DFT results

When orthorhombic HfTi3O8 (C222, #21) (+3% equibiaxial strain in (100)) is calculated with GGA-PBEsol, the calculated smallest direct gap is 2.326 eV.
We ran HSE06@PBE on trigonal HfSi3O8 (P3m1, #156) and found that its calculated smallest direct gap is 6.173 eV.